compound & space group & method & remark & result \\
\hline
Cs$_{2}$MnF$_{4}$ & I4/mmm & N12 & - & Hill-averaged shear modulus G$_{H}$ 15.98 GPa; Young's modulus (Voigt–Reuss–Hill average) 41.35 GPa; elastic stiffness c11 63.15 GPa; elastic stiffness c12 24.95 GPa; elastic stiffness c13 20.17 GPa; elastic stiffness c33 47.72 GPa \\
BiBr$_{3}$ & R$\bar{3}$ & DFT-LDA & - & elastic stiffness c33 22.66 GPa; elastic stiffness c44 7.76 GPa; ν (Hill average) 0.288 \\
AgCu$_{5}$ & P$\bar{3}$m1 & MACE-MPA-0 (machine-learned potential) & - & heat of formation 0.1 eV/atom \\
GaOBr & Pmmn & r2SCAN+D3(BJ) & doubtful & directionally averaged hole effective mass (harmonic mean) 1.257 m₀ \\
NbCo2B4 & Immm & HISS & - & N(E) within ~0.2 eV of E$_{F}$ 0.182 states/eV per atom \\
LiCa$_{4}$TaNb$_{2}$O$_{12}$ & I4/mmm & evGW@r2SCAN & - & calculated E$_{g}$^dir 5.097 eV \\
AlSb & Cm & r2SCAN-L & doubtful & N(E) within ~0.2 eV of E$_{F}$ 0.290 states/eV per atom \\
Sr$_{2}$Bi$_{2}$O$_{7}$ & C2/m & r2SCAN meta-GGA & - & threshold energy for strong absorption (10 per micrometer) 2.225 eV; R at 589 nm 18.36 %; refractive index at 589 nm 2.440; extinction coefficient at 589 nm 0.347; refractive index at 193 nm 1.565; extinction coefficient at 193 nm 0.354 \\